Computed values

DFT-PBEsol predicts that ScCuAg4 (R3m) has a DOS near E$_{F}$ (about ±0.4 eV) of 0.533 states/eV per atom.
WC predicts that a Fe dopant on a Zn site in monoclinic zinc tungstate (1-in-4 replacement) has a net spin magnetisation per cell of 4 μB and a largest single-site spin moment (m$_{max}$) of 3.615 μB.
DFT-PBEsol gives La$_{3}$Pd$_{2}$NiSn$_{3}$ (#189) a DOS near E$_{F}$ (about ±0.2 eV) of 0.296 states/eV per atom, a Voigt–Reuss–Hill shear modulus of 44.83 GPa, an E$_{Hill}$ of 115.7 GPa, an elastic stiffness constant C$_{11}$ of 143.8 GPa, an elastic stiffness constant C$_{12}$ of 53.54 GPa and an elastic stiffness constant C$_{13}$ of 73.15 GPa.
DFT-r2SCAN predicts that RbCrSe2 (P-3m1) has a cell parameter a of 3.845 angstrom and a cell length c of 7.813 angstrom.
r2SCAN+SOC gives the (100) Mg$_{2}$Ir$_{2}$Si surface (#127) (t$_{film}$ = 6.1 Å) a DOS near E$_{F}$ (about ±0.2 eV) of 0.517 states/eV per atom.
DFT-r2SCAN predicts that a neutral vacancy on the Zn sublattice (site 1 of 5) in MgZn$_{5}$S$_{5}$Se (#8) (relative to the pure elements, supercell of 36 atoms) has a formation energy E$_{f}$ of 4.3 eV.
r2SCAN+D3(BJ) gives a two-dimensional structure of ZrVTe$_{4}$ (#10) (1 monolayer) a computed energy gap of 0.0 eV.
SCAN+rVV10 predicts that a neutral vacancy on the Na sublattice in CaIrO3-type sodium zinc fluoride (30-atom supercell) (remark: doubtful) has a net spin magnetisation per cell of 1 μB.
vdW-DF3-opt1 gives Nb$_{2}$CuSi$_{2}$ (#71) (remark: doubtful: it includes the strain energy of another functional's geometry) a formation enthalpy of -0.5 eV/atom.
DFT-HSE06 predicts that KCuHfS3 (Cmcm) has a volume per atom of 21 Å^3/atom.
PET-MAD-S 1.6 (machine-learned potential) predicts that a neutral Te vacancy in SrTe2 (I4/mcm) (48-atom cell, Te-rich) has a formation energy E$_{f}$ of 1.1 eV.
HISS gives the (010) surface of Ag2Al (Cm) (5.8 Å film) a computed energy gap of 0.0 eV.
DFT-PBEsol predicts that SrYSb (#139) has an incompressibility of 39 GPa.
DFT-r2SCAN predicts that the (11-20) surface of LiTaO2 (P63/mmc) (4.3 Å film) has an E$_{vac}$ − E$_{VBM}$ of 3.2 eV.
DFT-r2SCAN predicts that La$_{2}$Ru$_{4}$AlIn$_{3}$B$_{2}$ (#107) has a DOS near E$_{F}$ (about ±0.4 eV) of 0.386 states/eV per atom and a ΔH$_{mix}$ relative to LaRu$_{2}$Al$_{2}$B (P4/mmm) and LaRu$_{2}$In$_{2}$B (P4/mmm) of -2.490 meV/atom.
PBEsol+DMFT gives InCrBF$_{6}$ (#1) a maximum long-time d-shell magnetic moment in the paramagnetic phase of 3.890 μB and a largest instantaneous d-shell magnetic moment of 3.921 μB.